DFT results

- GeAsSe (Pnna, no. 52), +3% biaxial strain in (001), no Poisson relaxation: r2SCAN+D3(BJ) mean distance to the nearest neighbour 2.408 Å, shortest distance from Se to its first shell of neighbours 2.374 Å, longest distance from Se to its first shell of neighbours 2.395 Å
- OsOCl₂ (Immm, no. 71): HISS+SOC calculated band gap 0.00 eV
- NaNbOCl₄ (C2, no. 5): r2SCAN+D3(BJ) volume 22.8 Å³ per atom
- HgCdC₄N₄S₄ (I-4, no. 82), uniaxial [100] strain of -3%: GGA-PBEsol static dielectric constant 5.7